Computed values

B4TeSe5 (P1) / HSE / calculated E_gap: 2.34 eV
Mg2Zr intermetallic (P-3m1) / r²SCAN / calculated E_gap: 0.00 eV
sodium thallium iridium fluoride (NaTl2IrF6) (Fm-3m) / HSE / calculated E_gap: 3.65 eV
lithium metaborate dihydrate (I-4) / HSE / calculated E_gap: 7.09 eV
Th3P4-type Np3As4 (I-43d) / GGA-PBE / calculated E_gap: 0.00 eV
LaPt2Ga intermetallic (Cmcm) / GGA-PBE / calculated E_gap: 0.00 eV
NaF (Pm-3m) / HSE / calculated E_gap: 8.12 eV [experimental value: NaF (NaCl structure, Fm-3m): band gap 11.6 eV]
NiMn2O4 (Imma) / GGA-PBE / calculated E_gap: 0.00 eV
barium manganese fluoride (BaMn2F8) (P-1) / r²SCAN+rVV10 / calculated E_gap: 1.75 eV
LiH2PO4 (Fdd2) / HSE / calculated E_gap: 7.66 eV
Mo4Te5Se3 (P3m1) / r²SCAN+rVV10 / calculated E_gap: 0.15 eV
strontium calcium copper sulfide (SrCaCu4S4) (P2/m) / DD-r²SCANH with spin-orbit coupling / calculated E_gap: 2.45 eV
wurtz-stannite copper zinc silicon sulfide / r²SCANh / calculated E_gap: 2.53 eV [experimental value: band gap 3.25 eV (orthorhombic, wurtzite-derived)]
Ca2AlCl7 (C2) / DD-r²SCANH / calculated E_gap: 8.32 eV
barium cadmium fluoride (BaCdF4) (Cmc2_1) / r²SCAN0 / calculated E_gap: 7.14 eV
RbLi2SbS4 (I-42m), start: r²SCAN / GW (G0W0 from r²SCAN) / calculated E_gap: 4.23 eV